First-principles data

PBEsol+D3(BJ) run on Ge5SiAsP5 (No. 8), atomically thin sheet, thickness 1 layer (remark: doubtful) finished: VBM depth below vacuum = 5.6 eV
r2SCAN meta-GGA run on orthorhombic PdS2 (No. 61), atomically thin sheet, thickness 1 layer finished: VBM depth below vacuum = 5.8 eV
TPSS run on SnSb2Te4 (R-3m), sheet, 1 layer finished: VBM depth below vacuum = 4.9 eV
HSE06@PBE run on InS (C2/m), sheet, 2 layers finished: VBM depth below vacuum = 6.3 eV
HSE06@PBE run on ferroelectric NaNO2, (100) surface, thickness t = 7.1 Å finished: VBM depth below vacuum = 6.9 eV
PBE+D3 run on Ge7Si (C2/m), (001) surface, 8.0 Å film, hydrogen-capped finished: VBM depth below vacuum = 4.5 eV
r2SCAN meta-GGA run on PtS (P42/mmc), (101) surface, 9.0 Å film finished: VBM depth below vacuum = 5.6 eV
HSE06 hybrid DFT run on GaInNAs, thin film exposing the (11-20) face, film thickness ~8 Å, plane indexed on the ordered lattice, P replacing the outermost As atoms finished: VBM depth below vacuum = 5.6 eV
DFT (PBEsol) run on ZrHfO4 (No. 11), (010) surface, thickness t = 7.1 Å finished: VBM depth below vacuum = 5.8 eV
HSE06@PBE run on GaInSe2 (No. 164), atomically thin sheet, 2-layer finished: VBM depth below vacuum = 5.9 eV
DFT (PBE) run on diamond (C), (110) surface, 3.8 Å film with H-terminated surfaces finished: VBM depth below vacuum = 3.9 eV
DFT (PBE) run on GeSiO4 (No. 31), (100) surface, thickness t = 5.6 Å finished: VBM depth below vacuum = 7.9 eV
HSE06@PBE run on AlInO3 (No. 194), (10-10) surface, thickness t = 11.3 Å finished: VBM depth below vacuum = 6.8 eV
r2SCAN meta-GGA run on Cd4As2S (No. 156), (11-20) surface, thickness t = 6.7 Å finished: VBM depth below vacuum = 5.3 eV
vdW-DF2 run on GeSb2Te4 (R3m), sheet, 2 layers (remark: doubtful) finished: VBM depth below vacuum = 5.3 eV
r2SCAN meta-GGA run on In2BAs3 (No. 44), (100) surface, thickness t = 3.9 Å finished: VBM depth below vacuum = 5.2 eV
DFT (PBEsol) run on MgSiO3 (No. 12), (001) surface, thickness t = 5.5 Å finished: VBM depth below vacuum = 6.5 eV
DFT-LDA run on InGa4As5 (Imm2), (100) surface, 4.1 Å film finished: VBM depth below vacuum = 5.2 eV
r2SCAN meta-GGA run on zinc blende BSb, (110) surface, thickness t = 9.2 Å finished: VBM depth below vacuum = 4.9 eV
rev-vdW-DF2 run on SnGeSeTe (Pm), sheet, 3 layers (remark: doubtful) finished: VBM depth below vacuum = 3.9 eV
r2SCAN+rVV10 run on GaN, (10-10) surface, thickness t = 11.0 Å finished: VBM depth below vacuum = 5.9 eV; vs experiment: GaN (P63mc): ionisation energy 7.5 eV (p-type; sum of electron affinity and band gap)
DFT (PBEsol) run on LaSi2NbO8 (No. 119), (100) surface, thickness t = 10.4 Å finished: VBM depth below vacuum = 6.9 eV
DFT (PBE) run on scheelite-type MoCaO4, (001) surface, thickness t = 8.5 Å finished: VBM depth below vacuum = 7.2 eV
r2SCAN+D4 run on BiSbSeTe2 (C2/m), sheet, 2 layers finished: VBM depth below vacuum = 5.0 eV